DFT results

CHf2In5 (space group R-3m) by r2SCAN+rVV10 → spin polarization of the current (negative for minority spin) 0.0 %, √⟨v_F²⟩ 8.06 10⁵ m/s, smallest principal plasma frequency 2.59 eV, electron mean free path–resistivity product λρ_0 16.3 10⁻¹⁶ Ω m², (ρλ)_min (best transport axis) 12.0 10⁻¹⁶ Ω m², ρλ along the worst axis 58.0 10⁻¹⁶ Ω m²